Computed values

CaLaSb4 (Cmmm) was studied in r²SCAN+rVV10, where its L* (CIELAB colour) equals 80, its CIE a* equals 0.00, its yellowness (b*) equals 8 and its colour coordinate C* (CIELAB) equals 8.
Within r²SCAN, the cesium zirconium molybdenum oxide Cs<sub>8</sub>ZrMo<sub>6</sub>O<sub>24</sub> (C2/m) is found to have an average Bader volume of Cs of 34.6 Å3, an average Bader volume of Zr of 10.3 Å3, an average Bader volume of Mo of 11.4 Å3 and an average Bader volume of O of 18.6 Å3.
Within r²SCAN, the Y-Zr-Rh compound YZr<sub>2</sub>Rh<sub>3</sub> (P4/mmm) is found to have a L* (CIELAB colour) of 72, a CIE a* of 2, a yellowness (b*) of 7 and a colour coordinate C* (CIELAB) of 8.
the Cs-Ba-Pb compound Cs<sub>2</sub>BaPb<sub>4</sub> (Cmcm) was studied in r²SCAN, where its volume equals 47 Å^3/atom.
Within r²SCAN shifted to the HSE06 gap, RbZn2(HPO4)(PO4) (P-1) is found to have a lowest photon energy with direct absorption coefficient α<sub>dir</sub> ≥ 1 μm⁻¹ of 6.80 eV, a calculated offset of the absorption onset above the band gap of 0.84 eV, a lowest photon energy with direct absorption coefficient α<sub>dir</sub> ≥ 10 μm⁻¹ of 7.49 eV, a direct optical absorption coefficient α at λ = 589 nm of 0.00 per μm and a photovoltaic efficiency limit of a 0.5 μm film from direct optical transitions of 0.0 %.
Mg<sub>2</sub>Rh<sub>5</sub>GeSi<sub>2</sub> (P4/mbm) was studied in r²SCAN, where its orbital-resolved DOS at E<sub>F</sub> for Rh 4d (eV⁻¹ per Rh atom) equals 0.29, its orbital-resolved DOS at E<sub>F</sub> for Ge 4s (eV⁻¹ per Ge atom) equals 0.040, its orbital-resolved DOS at E<sub>F</sub> for Ge 4p (eV⁻¹ per Ge atom) equals 0.29 and its orbital-resolved DOS at E<sub>F</sub> for Si 3p (eV⁻¹ per Si atom) equals 0.13.
Cs2PaNpSe4 (P2/m) was studied in r²SCAN+rVV10, where its DOS at E<sub>F</sub> equals 0.34 per eV per atom.
Y3NS2 (P-3m1) was studied in r²SCAN, where its L* (CIELAB colour) equals 74, its CIE a* equals 12, its yellowness (b*) equals 73 and its colour coordinate C* (CIELAB) equals 74.
LiTlCeBr6 (P-31c) was studied in r²SCAN+rVV10, where its average Bader volume of Li equals 3.9 Å3, its average Bader volume of Tl equals 31.8 Å3, its average Bader volume of Ce equals 18.9 Å3 and its average Bader volume of Br equals 40.5 Å3.
Cd4Be3Si3O12Te (P-43n) was studied in r²SCAN, where its energy separation between the two highest valence bands equals 0.00 eV.
Within r²SCAN, BaCo2S3 (Cmcm) is found to have an electron effective mass along a of 0.97 m0, an electron effective mass m<sub>e</sub>* along the c direction of 0.98 m0 and an electron effective mass m<sub>e</sub>* along the b direction of 2.5 m0.
the Yb-Ag compound YbAg<sub>2</sub> (Imma) was studied in r²SCAN, where its second-order elastic constant C<sub>44</sub> equals 17.9 GPa, its second-order elastic constant C<sub>55</sub> equals 23.7 GPa and its second-order elastic constant C<sub>66</sub> equals 18.6 GPa.
Within r²SCAN, Ca<sub>7</sub>SiN<sub>6</sub> (Pbcn) is found to have an energy separation between the two highest valence bands of 0.00 eV.
Within r²SCAN+rVV10, ReC<sub>2</sub>O<sub>2</sub>I<sub>2</sub> (R-3) is found to have a bulk-to-shear modulus ratio of 1.71, a longitudinal wave speed c<sub>L</sub> of 1.90 km s⁻¹, a S-wave velocity V<sub>S</sub> of 1.09 km s⁻¹, a mean sound velocity v<sub>m</sub> of 1.21 km s⁻¹, a Debye characteristic temperature of 125 K and an amorphous limit of the lattice thermal conductivity of 0.27 W m-1 K-1.
the Nb-Ni-Ga compound Nb<sub>2</sub>NiGa<sub>3</sub> (P6<sub>3</sub>/mmc) was studied in r²SCAN, where its bare plasma frequency ω<sub>pl</sub> equals 3.03 eV, its v<sub>F</sub>,rms equals 4.03 ×10⁵ m/s, its ρ<sub>0</sub> × λ equals 22.9 ×10⁻¹⁶ Ω m², its lowest Drude plasma frequency equals 2.38 eV, its maximum plasma frequency equals 4.02 eV and its ρλ product along the best axis equals 13.5 ×10⁻¹⁶ Ω m².
Within r²SCAN, the Hf-Zr-Ni-Ga compound HfZrNi<sub>4</sub>Ga<sub>2</sub> (P-6m2) is found to have a bare plasma frequency ω<sub>pl</sub> of 4.42 eV, a v<sub>F</sub>,rms of 4.18 ×10⁵ m/s, a ρ<sub>0</sub> × λ of 11.3 ×10⁻¹⁶ Ω m², a lowest Drude plasma frequency of 3.51 eV, a maximum plasma frequency of 4.81 eV and a ρλ product along the best axis of 9.79 ×10⁻¹⁶ Ω m².
the chromium selenide Cr<sub>2</sub>Se<sub>3</sub> (R-3m) was studied in HSE, where its calculated band gap equals 0.5 eV.
Within r²SCAN, the 193Ir Mössbauer parameters of La-Rh-Ir compound La<sub>12</sub>Rh<sub>2</sub>Ir<sub>5</sub> (C2/m) is found to have a mean isomer shift δ with respect to metallic iridium of 3.21 mm/s.
the niobium manganese gallium carbide NbMnGaC (P-3m1) was studied in r²SCAN, where its absorption cross section per particle volume (C<sub>abs</sub>/V) for a small sphere immersed in water, 400 to 700 nm equals 11 μm²/μm³ and its absorption cross section per particle volume (C<sub>abs</sub>/V) for a small sphere immersed in water, 700 to 1350 nm equals 4.5 μm²/μm³.
the barium tin oxide BaSn<sub>2</sub>O<sub>3</sub> (Pnna) was studied in r²SCAN, where its electron effective mass along a equals 0.41 m0, its electron effective mass m<sub>e</sub>* along the c direction equals 0.54 m0 and its electron effective mass m<sub>e</sub>* along the b direction equals 22 m0.
the barium iron chromium oxide BaFeCr<sub>2</sub>O<sub>8</sub> (P-1) was studied in r²SCAN+U, where its Cr–O nearest-neighbor distance equals 1.63 Å, its Fe–O nearest-neighbor distance equals 2.03 Å and its Ba–O nearest-neighbor distance equals 2.83 Å.
Y2C (Fd-3m) was studied in r²SCAN, where its bare plasma frequency ω<sub>pl</sub> equals 2.15 eV, its v<sub>F</sub>,rms equals 2.59 ×10⁵ m/s, its ρ<sub>0</sub> × λ equals 29.0 ×10⁻¹⁶ Ω m² and its spin polarization of the current equals 9 %.
RbAgGeF<sub>6</sub> (P312) was studied in r²SCAN+SOC, where its spin-splitting energy ΔE (VB) equals 1 meV and its energy separation of the spin-split conduction bands equals 0.00 meV.
Within r²SCAN, RbTl2PaF8 (I-4m2) is found to have an average Bader volume of Rb of 25.2 Å3, an average Bader volume of Tl of 29.8 Å3, an average Bader volume of Pa of 14.9 Å3 and an average Bader volume of F of 15.4 Å3.